Q: What does r2SCAN+rVV10 give for a Co(0001) coating on polar orthorhombic hafnia-structured ZrO2(210)?
A: The spacing is 1.66 Å.

Q: What does r2SCAN+rVV10 with HSE06 band edges give for C2/c ZnSiO3(110) on a P21/m V2O5(001) substrate?
A: The valence offset (film less substrate) is 0.869 eV and the conduction offset (film less substrate) is 3.59 eV.

Task: estimate the r2SCAN result for YNi2Al5 in Immm.
Answer: calculated band gap 0.00 eV

Q: What does r2SCAN give for Y2N in R-3m?
A: The largest atomic moment is 0.13 μB, the magnetisation is 0.00 T, the size of the spin polarisation at Fermi level is 0.00 % and the lead of parallel spins over the best other order is -15 meV per magnetic atom.

Task: estimate the r2SCAN+rVV10 with HSE06 band edges result for Fm-3m ZrO2(111) on Fd-3m Ge(111).
Answer: valence offset (film less substrate) -3.53 eV and conduction offset (film less substrate) 0.798 eV
In experiments on the interface of Ge with ZrO2, the valence band offset is 3.22 eV (Ge's edge is the higher, film, ultrathin interfacial GeOx or Zr-O-Ge bonding, synchrotron photoemission) and the conduction band offset is 1.76 eV (in size, XPS).

Task: estimate the r2SCAN+rVV10 result for the P6/mmm MgB2(10-11)/Imma Zn2SnO4(100) [spinel (110)] interface.
Answer: shortest distance across 1.40 Å and interface dipole -1.12 eV

Task: estimate the r2SCAN+rVV10 result for the Cmcm FeAl6(111)/Fm-3m Al(111) interface, fit 2.
Answer: work of separation 1.84 J/m², shortest distance across 2.44 Å and contact potential 0.252 eV

Task: estimate the r2SCAN+rVV10 result for the Pm-3m MgAu(110)/Fm-3m CaO(100) interface.
Answer: shortest distance across 2.20 Å and interface dipole 2.30 eV